Simulation summary

When simple cubic germanium (Pm-3m, #221) is calculated with revPBE (remark: doubtful), the electronic DOS in a window of about ±0.2 eV centered on the Fermi energy is 0.496 states/eV per atom and the average band velocity magnitude at E$_F$ is 13.81 10⁵ m/s.
When FeAu$_2$Ni (P4/mmm, #123) is calculated with SevenNet-l3i5 (machine-learned potential) (remark: doubtful: it relaxed to a cell whose proportions differ from the given one's by over 8%), the softest optical mode frequency at q = 0 (negative if unstable) is 60.30 cm-1.
We ran PBE on Li$_4$H$_3$O$_3$Cl (P2$_1$/m, #11) and found that its static k value is 4.8.
We ran PBE on Ho$_3$Ag$_3$Mn$_2$S$_8$ (P-4, #81) and found that its ΔH$_f$ is -1.28 eV per atom.